Simulation summary

1T-rhodium ditelluride; DFT-r2SCAN; density: 8.02 g/cm³; energy above competing phases: 35 meV/atom; cohesive energy: 3.76 eV/atom; states at Fermi level: 0.54 per eV per atom; vs experiment: density = 8.26 g/cm³ (X-ray density)
VSi$_{28}$C$_3$ (space group No. 217); B3LYP; density: 2.44 g/cm³; energy above competing phases: 287 meV/atom